| formula | symmetry | case | functional | remark | result |
|---|---|---|---|---|---|
| (110)-oriented CaSc4Zn5 surface | P4/mmm | 4.7-Å-thick slab | DFT (LDA) | - | density of states N(E) averaged over approximately EF ± 0.2 eV 1.431 states/eV per atom |
| (11-20)-oriented Ga5NP3As surface | R3m | 7.5-Å-thick slab | DFT-HSE06 | - | computed direct band gap 1.937 eV |
| (010)-oriented FePt3Cu2 surface | Cmmm | 5.8-Å-thick slab | DFT-PBEsol | - | average nearest-neighbour interatomic distance 2.592 angstrom; slab thickness between the outermost nuclei 3.909 angstrom; shortest interatomic distance d_min 2.574 angstrom |
| CdZn2O3 | Pm | neutral Cd vacancy (V_Cd) (site 1 of 2), supercell of 24 atoms | DFT-r2SCAN | - | net spin magnetization integrated over the cell 1.999 μB; maximum site-projected spin moment 0.446 μB |
| MgGd3O | R-3m | Zn substitutional on Mg (Zn_Mg), substitution level 1/6 | DFT-r2SCAN | - | density of states N(E) averaged over approximately EF ± 0.4 eV 0.746 states/eV per atom; near-EF spin polarization -0.45 %; net spin magnetization integrated over the cell 0.202 μB; maximum site-projected spin moment 7.137 μB |
| Mg4PdZn2 | R-3m | - | MS-B86bl | - | density of states N(E) averaged over approximately EF ± 0.4 eV 0.320 states/eV per atom |
| Ge5Si2 | Cm | neutral Ge vacancy (site 7 of 10), 42-atom cell | N12 | doubtful | net spin magnetization integrated over the cell 0.253 μB; maximum site-projected spin moment 0.049 μB |
| Y2Pt9Sb | P4/mmm | Lu substitutional on Y (Lu_Y), substitution level 1/4 | DFT-HSE06 | - | density of states N(E) averaged over approximately EF ± 0.4 eV 0.378 states/eV per atom |